First-principles data

Mg2La2Sb2N (I4/mmm), (100) surface, 9.1 Å film; HSE; E_vac − E_CBM: 3.27 eV
orthorhombic ordered Sc₂In₀.₅Ga₀.₅ (No. 38); GGA-PBEsol; density of electronic states g(E) within roughly 0.4 eV on either side of the Fermi level: 1.179 states/eV per atom
monoclinic ordered Sn₀.₁₈₇₅Ge₀.₄₃₇₅Si₀.₃₇₅ (No. 8), substitutional Ga on the Ge site (GaGe) (site 2 of 7), 1 in 14; MACE-MPA-0 (machine-learned potential); ΔE_sub: 0.13 eV
tetragonal Ag₈Hf (No. 139); GGA-PBEsol; E_f: 0.04 eV atom⁻¹